Q: What does r2SCAN give for Cd3AsI3 [No. 6]?
A: The unit-cell edge length a is 7.460 angstrom, the b-axis length is 4.560 angstrom and the unit-cell edge length c is 7.839 angstrom.

Task: estimate the r²SCAN+D3(BJ) result for the point defect Cu_Zn in ZnBr2 [No. 137] (1 of 8 replaced).
Answer: unit-cell edge length a 3.822 angstrom, unit-cell edge length c 11.54 angstrom, ⟨d_NN⟩ (dopant site, 4-fold coordination) 2.397 angstrom and relative change in volume per atom -0.872 %

Task: estimate the r2SCAN result for Hf3Zr4TaN8 [No. 166].
Answer: unit-cell edge length a 6.407 angstrom and unit-cell edge length c 15.77 angstrom

Task: estimate the r2SCAN result for the point defect Cu_Fe (site 2 of 5) in Fe7CoB4 [No. 38] (1 of 21 replaced).
Answer: unit-cell edge length a 7.188 angstrom, b-axis length 4.211 angstrom, unit-cell edge length c 7.186 angstrom, ⟨d_NN⟩ (dopant site, 15-fold coordination) 2.508 angstrom and relative change in volume per atom -0.095 %

Q: What does HSE06 give for the point defect Mn_Zr in La2Zr2O7 pyrochlore (1 of 8 replaced)?
A: The unit-cell edge length a is 10.71 angstrom, the ⟨d_NN⟩ (dopant site, 6-fold coordination) is 1.942 angstrom and the relative change in volume per atom is -1.911 %.

Task: estimate the r2SCAN result for MoNi3 [No. 194].
Answer: unit-cell edge length a 5.030 angstrom, unit-cell edge length c 4.229 angstrom, density 9.750 g/cm³, mean nearest-neighbour distance 2.512 angstrom and minimum nearest-neighbour distance 2.511 angstrom

Task: estimate the r²SCAN+D3(BJ) result for ordered W0.5Mo0.5S0.5Te1.25Se0.25 [No. 8].
Answer: unit-cell edge length a 11.78 angstrom, b-axis length 6.812 angstrom, unit-cell edge length c 8.163 angstrom, density 7.900 g/cm³, mean nearest-neighbour distance 2.549 angstrom and interaxial angle β in the conventional cell 120.6 deg

Q: What does PBEsol give for Pd6BiAs [No. 12]?
A: The unit-cell edge length a is 7.767 angstrom, the b-axis length is 4.507 angstrom, the unit-cell edge length c is 7.730 angstrom, the density is 12.00 g/cm³, the mean nearest-neighbour distance is 2.617 angstrom and the mean interatomic distance between bismuth and its 14 nearest neighbouring atoms is 2.964 angstrom.

Task: estimate the r2SCAN result for the point defect W_Zr (site 1 of 2) in ZrCo3B2 [No. 166] (1 of 6 replaced).
Answer: unit-cell edge length a 8.349 angstrom, unit-cell edge length c 8.857 angstrom, ⟨d_NN⟩ (dopant site, 20-fold coordination) 2.873 angstrom and relative change in volume per atom -1.405 %

Q: What does r2SCAN give for Pb substituting for Cu in stannite Cu2ZnGeS4 [I-42m] (1 in 8)?
A: The unit-cell edge length a is 5.367 angstrom, the unit-cell edge length c is 10.90 angstrom, the ⟨d_NN⟩ (dopant site, 4-fold coordination) is 2.734 angstrom and the relative change in volume per atom is 6.008 %.

Q: What does r2SCAN give for NbFe4Pd [F-43m]?
A: The unit-cell edge length a is 6.820 angstrom.

Q: What does r2SCAN give for ScZrSnC [No. 187]?
A: The unit-cell edge length a is 3.373 angstrom, the unit-cell edge length c is 14.72 angstrom, the density is 6.112 g/cm³, the mean nearest-neighbour distance is 2.506 angstrom and the minimum nearest-neighbour distance is 2.289 angstrom.

Task: estimate the PBEsol result for the point defect Rh_Co (site 5 of 6) in Ru3Co6Cu5 [No. 156] (x_Rh = 5.56%) (remark: doubtful).
Answer: unit-cell edge length a 2.562 angstrom, unit-cell edge length c 28.57 angstrom, ⟨d_NN⟩ (dopant site, 12-fold coordination) 2.522 angstrom and relative change in volume per atom 0.757 %

Q: What does r2SCAN give for Ba2CuGa7 [No. 21]?
A: The unit-cell edge length a is 6.349 angstrom, the b-axis length is 19.09 angstrom and the unit-cell edge length c is 10.78 angstrom.

Task: estimate the PBEsol result for the point defect In_Hg in CuHgF5 [No. 2] (1 of 4 replaced).
Answer: unit-cell edge length a 3.761 angstrom, b-axis length 5.294 angstrom, unit-cell edge length c 5.465 angstrom, ⟨d_NN⟩ (dopant site, 6-fold coordination) 2.092 angstrom and relative change in volume per atom -1.013 %

Q: What does r2SCAN give for TaRhAl2 [P4/mmm]?
A: The unit-cell edge length a is 2.927 angstrom, the unit-cell edge length c is 6.927 angstrom, the density is 9.450 g/cm³, the mean nearest-neighbour distance is 2.630 angstrom and the minimum nearest-neighbour distance is 2.554 angstrom.